{"formula": "NaCaBiO4", "sg": "P4122", "case": "metal: Na, role: anode", "xc": "r²SCAN", "average discharge voltage to a 0.05 V cutoff vs. Na metal [V]": 0.94, "Na storage capacity down to 0.05 V [mAh/g]": 638, "volume change on Na uptake down to 0.05 V [%]": 153}